MoSi2 (No. 139), molybdenum atoms randomly occupying silicon lattice sites, defect site fraction 3.2/100 overall, 5% on Si sites, spin-polarized with FM initial guess
functional: r²SCAN on PBEsol geometries
remark: this functional tends to overestimate metals' moments; relaxed without spin
mean size of an atom's magnetic moment: 0.00 μB
largest size of an atom's magnetic moment: 0.35 μB

YSi (No. 63), random vacancies on the Si sublattice, defect site fraction 6.2/100 overall, 12% on Si sites, spin-polarized with FM initial guess
functional: r²SCAN on PBEsol geometries
remark: this functional tends to overestimate metals' moments; relaxed without spin
mean size of an atom's magnetic moment: 0.04 μB
largest size of an atom's magnetic moment: 0.41 μB

Cr3Si (No. 223), random vacancies on the Cr sublattice, defect site fraction 6.2/100 overall, 8% on Cr sites, spin-polarized with FM initial guess
functional: r²SCAN on PBEsol geometries
remark: from only one cell; some moments ended antiparallel, which may not be the lowest order; this functional tends to overestimate metals' moments
mean size of an atom's magnetic moment: 0.47 μB
largest size of an atom's magnetic moment: 1.86 μB

CoAl (No. 221), disorder due to antisite defects, LRO parameter η = 0.91 (η = 1 perfectly ordered, η = 0 random), spins initialized parallel
functional: LDA on PBEsol geometries
remark: from only two cells; a cell was relaxed with other moments than it ended with
mean size of an atom's magnetic moment: 0.06 μB
largest size of an atom's magnetic moment: 1.46 μB

FeSi2 (P4/mmm), randomly placed Si vacancies, 6.2 per 100 lattice sites, or 9% of the Si sites, begun with parallel moments
functional: r²SCAN on PBEsol geometries
remark: some moments ended antiparallel, which may not be the lowest order; not fully relaxed; this functional tends to overestimate metals' moments
mean size of an atom's magnetic moment: 0.06 μB
largest size of an atom's magnetic moment: 2.32 μB

CoSi (No. 198), boron atoms randomly occupying silicon lattice sites, defect site fraction 6.2/100 overall, 12% on Si sites, spin-polarized with FM initial guess
functional: DFT (PBEsol)
mean size of an atom's magnetic moment: 0.02 μB
largest size of an atom's magnetic moment: 0.34 μB

Co2Si (No. 62), disorder due to antisite defects, LRO parameter η = 0.91 (η = 1 perfectly ordered, η = 0 random), spins initialized parallel
functional: r²SCAN on PBEsol geometries
remark: any ferromagnetism of this host is weak, and may not be real; this functional tends to overestimate metals' moments
mean size of an atom's magnetic moment: 0.59 μB
largest size of an atom's magnetic moment: 2.07 μB

Ru (P63/mmc), randomly placed Mn atoms on Ru sites, 3.1 per 100 lattice sites, begun with parallel moments
functional: r²SCAN on PBEsol geometries
remark: some moments ended antiparallel, which may not be the lowest order; this functional tends to overestimate metals' moments
mean size of an atom's magnetic moment: 0.15 μB
largest size of an atom's magnetic moment: 2.91 μB